First-principles data

orthorhombic Bi1 Cu3 I1 O8 Se2 in Pmmn was studied in r2SCAN+rVV10, where its one-dimensional r.m.s. amplitude of vibration of bismuth atoms at 0 K equals 0.032 Å, its one-dimensional r.m.s. amplitude of vibration of copper atoms at 0 K equals 0.045 Å, its one-dimensional r.m.s. amplitude of vibration of selenium atoms at 0 K equals 0.039 Å, its one-dimensional r.m.s. amplitude of vibration of iodine atoms at 0 K equals 0.044 Å and its one-dimensional r.m.s. amplitude of vibration of oxygen atoms at 0 K equals 0.062 Å.